First-principles data

Within HISS, Ga4BP5 [I-4] is found to have a mean atomic volume of 18.0 Å³ per atom.